ωB97M-V without VV10//ωB97X-D3(BJ) run on gaseous Ga(NH2)3, name: triamidogallium finished: dipole moment μ = 0.54 D
r²SCAN ΔSCF on r²SCAN+rVV10 geometries run on p(2×1)-O/Mo(110) (0.5 ML, threefold hollow), Mo atom (in C6H6Mo; bonded to 6 C, and to O and 3 Mo of the surface) of reacted Mo(C6H6)2 (split into C6H6Mo (on Mo and O) and C6H6 (with no bond to the surface)), areal coverage of 0.89 per square nanometer (remark: not checked against measurements; other products may be lower; less sure for a transition metal in a compound) finished: shift in Mo 3d5/2 core ionisation energy (binding energy plus adsorbate-free surface work function) relative to molybdenum attached to 12 C in Mo(C6H6)2 gas = 0.21 eV, initial-state Mo 3d5/2 binding energy shift (vs. Mo bound to 12 C in gaseous Mo(C6H6)2, work function of the adsorbate-free surface added) = 2.98 eV, final-state (FS) term of the Mo 3d5/2 CLS (ref. Mo bound to 12 C in Mo(C6H6)2 gas, adsorbate-free surface WF added) = -2.77 eV
r2SCAN run on wurtzite aluminum nitride (No. 186), oxygen in an interstitial position, most stable geometry for each charge state (remark: the same atoms are lower as another defect; not checked against measurements) finished: relaxation volume in charge state +1 with the Fermi level at the valence band maximum = 10.8 Å^3, charge-state +1 relaxation volume, Fermi level pinned to the conduction band edge = 17.6 Å^3, dΔE_f/dε for (001) in-plane biaxial strain (positive in tension), q = +1, εF = 0 at the VBM = -136 meV/%, minimum ∂E_form/∂ε over orientations, uniaxial tension along [100] with lateral relaxation, charge state +1, Fermi level at Ev = -72 meV/%, maximum strain derivative of the defect formation energy over orientations, uniaxial tension along [100], charge state +1, Fermi level at the VBM = -2 meV/%
ωB97M-V/SMD//B3LYP-D4 with no outer waters run on aqueous [WO3F(OH)]²⁻, distorted trigonal bipyramidal, singlet finished: HOMO level = -9.617 eV, ε_LUMO (orbital may be diffuse) = 1.055 eV, continuum solvation free energy ΔG_solv = -912.7 kJ/mol, molecular dipole moment referenced to the center of mass = 3.04 D
r²SCAN with half a core hole run on amorphous InGaZnO4, O atom (neighbours Ga at 1.89 Å (which has 4 O), In at 2.12 Å (6 O), Zn at 2.17 Å (4 O), In at 2.19 Å (5 O); 2.78 Å from the defect) at an O vacancy (charge 0; the missing O was bonded to 1 In, 1 Ga and 2 Zn; nearest metals In at 1.7 Å, Zn at 1.9 Å, Zn at 2.1 Å, Ga at 2.6 Å and In at 3.3 Å), 1 eV broadening, energy scale calibrated to ZnO's measured peak (remark: such values missed their lab check; a learned potential made the glass) finished: O K-edge absorption onset at a cross section of 0.25 Mb = 532.08 eV, centre of gravity of the oxygen K-edge X-ray absorption spectrum over 528–548 eV = 538.72 eV, energy of the 1st of 2 peaks in the oxygen K-edge X-ray absorption spectrum = 534.0 eV, O K-edge NEXAFS peak energy (2nd peak out of 2) = 538.6 eV
r²SCAN+rVV10 run on SiO2 (amorphous), reaction Si-O + HBr → Si-Br + H-O of one molecule with one Si-O bond, attack at the Si of one SiO4 unit, 1.6 Å bond taken as typical, leaving O shared by 2 Si with a bridging angle of 165° (remark: this method missed its lab check on reaction energies; a learned potential made the glass; the attacked bond doesn't fully break) finished: ΔG_rxn (25 °C, each gas at 1 bar) = 1.82 eV, ΔG_rxn (400 °C, each gas at 1 bar) = 2.41 eV, ΔG_rxn (900 °C, each gas at 1 bar) = 3.17 eV
r²SCAN+rVV10 run on otherwise H-covered 4H-SiC(0001), reaction C2H2(g) → C2H2* (addition to dangling bonds; one C atom bonds to the bare site) at a bare Si atom, a neighbouring Si bears H, 0.98 nm² cell (remark: this method missed its lab check on barriers) finished: transition-state energy relative to the adsorbed state = 0.06 eV, apparent activation energy (TS relative to the separated reactants) = -0.09 eV, backward reaction barrier = 1.24 eV, overall kinetic barrier (largest cumulative energy climb between any state and a later one) = 0.06 eV
r²SCAN+rVV10 run on isolated Ru(ads) on biaxially strained Ir(111) (ε = −1.5%, compressive) (remark: this method missed its lab check on metal adatoms) finished: ΔE_ads from the free atom (negative = exothermic) = -4.844 eV